Co4Mn9O26 (space group P321); r2SCAN+U+rVV10 (remark: the magnetic order is undecided); total magnetic moment per atom: 0.7 μB per atom
LaLuSe3 (space group Cmcm); DFT-HSE06; computed band gap: 1.1 eV
ScZr5O6 (space group P-6); DFT-r2SCAN; D_calc: 6.50 g cm⁻³; cohesion energy: 7.06 eV atom⁻¹; DOS(EF): 0.312 per eV per atom
Ta6Co8Be15 (space group Fm-3m); DFT-r2SCAN; cell volume per atom: 10 Å³ per atom